Calculated properties

Task: estimate the r²SCAN+rVV10 with HSE06 band edges result for PdTe(0001) on cubic ZrO$_{2}$(111) (remark: this method failed a lab check: a barrier's change between two metals on one substrate).
Answer: n-SBH 1.76 eV and p-SBH 3.24 eV

Q: What does r²SCAN with HSE06 band edges give for Ge(111) covered by Ti$_{3}$Pd$_{5}$ (remark: this method failed its lab check)?
A: The n-SBH is 0.48 eV and the p-SBH is 0.17 eV.

Q: What does r²SCAN+rVV10 with HSE06 band edges give for Ta(100) on BaGeF$_{6}$(10-10) (remark: this method failed a lab check: a barrier's change between two metals on one substrate)?
A: The n-SBH is 1.92 eV and the p-SBH is 6.64 eV.

Q: What does r²SCAN+rVV10 with HSE06 band edges give for Cu$_{3}$Al(001) on SrCaSn(001) (remark: this method failed a lab check: a barrier's change between two metals on one substrate)?
A: The n-SBH is 0.63 eV and the p-SBH is -0.01 eV.

Task: estimate the r²SCAN with HSE06 band edges result for AlGaN$_{2}$(0001) covered by MgAu (remark: this method failed its lab check).
Answer: n-SBH 2.06 eV and p-SBH 2.12 eV

Task: estimate the r²SCAN with HSE06 band edges result for AlP(001) covered by HfRu (remark: this method failed its lab check).
Answer: n-SBH 0.48 eV and p-SBH 1.78 eV

Task: estimate the r2SCAN result for C substituting for Si at the IrSi(001)/Si(111) interface (sheet concentration of 1.3×10¹⁴ atoms/cm²) (remark: another sort of site lies lower; an idealized interface; this method failed its lab check).
Answer: n-type SBH 0.61 eV and Schottky barrier height for holes 0.17 eV

Q: What does r²SCAN+rVV10 with HSE06 band edges give for NbPd$_{3}$(101) on GaF$_{3}$(01-12) (remark: this method failed a lab check: a barrier's change between two metals on one substrate)?
A: The n-SBH is 1.59 eV and the p-SBH is 6.18 eV.

Q: What does r²SCAN+rVV10 with HSE06 band edges give for MgPd(100) on monoclinic HfZrO$_{4}$(001) [ferroelectric hafnia (100)] (remark: this method failed a lab check: a barrier's change between two metals on one substrate)?
A: The n-SBH is 1.00 eV and the p-SBH is 4.72 eV.

Q: What does r²SCAN with HSE06 band edges give for NiAl on AlN(10-10) (remark: this method failed its lab check)?
A: The n-SBH is 2.76 eV and the p-SBH is 2.85 eV.

Task: estimate the r²SCAN with HSE06 band edges result for N-terminated diamond(110) covered by Al (remark: this method failed its lab check).
Answer: n-SBH 3.69 eV and p-SBH 1.60 eV

Task: estimate the r²SCAN+rVV10 with HSE06 band edges result for 1L-WSSe (Se side down)/PdBi$_{2}$ (remark: this method failed a lab check: a barrier's change between two contacts, against spectra).
Answer: n-SBH 0.658 eV and p-SBH 1.272 eV

Task: estimate the r²SCAN with HSE06 band edges result for Ga$_{2}$AsSb(110) covered by MoN (remark: this method failed a lab check: a barrier's change between two contacts on one III–V crystal; this method failed a lab check: a barrier's change between two nitrides or other such compounds on Si or Ge).
Answer: n-SBH -0.18 eV and p-SBH 0.59 eV

Q: What does r²SCAN+rVV10 with HSE06 band edges give for Si-terminated La$_{2}$SiO$_{5}$(010) (X1 oxyorthosilicate structure) with an Os(0001) overlayer?
A: The n-SBH is 2.51 eV.

Q: What does r²SCAN with hybrid band edges give for the amorphous Y$_{0.9}$Ga$_{0.1}$O$_{1.5}$/Si insulator-semiconductor interface (remark: a learned potential made the glass; this method failed its lab check)?
A: The conduction band offset (Y$_{0.9}$Ga$_{0.1}$O$_{1.5}$ relative to Si) is 1.651 eV and the valence band offset (Si relative to Y$_{0.9}$Ga$_{0.1}$O$_{1.5}$) is 2.909 eV.

Task: estimate the r²SCAN+rVV10 with HSE06 band edges result for Cd(0001) on Al2O3(01−12) (corundum structure).
Answer: n-SBH 3.55 eV

Task: estimate the r2SCAN result for Si in place of Ga at the interface of Pt(110) on β-Ga2O3(100) (1.89×10¹⁴ per cm²) (remark: a lone dopant may differ; an idealized interface; this method failed its lab check on Si and Ge).
Answer: n-type SBH 0.13 eV and Schottky barrier height for holes 2.89 eV

Task: estimate the r²SCAN+rVV10 with HSE06 band edges result for TaAs(101) on ScPO$_{4}$(100) (remark: this method failed a lab check: a barrier's change between two metals on one substrate).
Answer: n-SBH 1.95 eV and p-SBH 4.76 eV

Task: estimate the r²SCAN with HSE06 band edges result for GaN(0001) covered by RhIn (remark: this method failed its lab check).
Answer: n-SBH 0.81 eV and p-SBH 2.34 eV

Task: estimate the r²SCAN+rVV10 with HSE06 band edges result for NbP(103) on BaWO$_{4}$(001) (remark: this method failed a lab check: a barrier's change between two metals on one substrate).
Answer: n-SBH 2.14 eV and p-SBH 4.08 eV

Task: estimate the r²SCAN+rVV10 with HSE06 band edges result for Hf$_{3}$Al$_{3}$C$_{5}$(0001) on rhombohedral BaTiO$_{3}$(11-20) (remark: this method failed a lab check: a barrier's change between two metals on one substrate).
Answer: n-SBH 0.25 eV and p-SBH 3.42 eV

Task: estimate the r²SCAN with HSE06 band edges result for SiGe(110) covered by CuGa$_{2}$ (remark: this method failed its lab check).
Answer: n-SBH 0.88 eV and p-SBH 0.15 eV

Task: estimate the r²SCAN+rVV10 with HSE06 band edges result for ThSe(100) on Si(100) (remark: this method failed a lab check: a barrier's change between two metals on one substrate).
Answer: n-SBH 0.58 eV and p-SBH 0.53 eV

Task: estimate the r²SCAN with HSE06 band edges result for 6H-SiC(000-1) covered by CoSn$_{2}$ (remark: this method failed its lab check).
Answer: n-SBH 1.40 eV and p-SBH 1.51 eV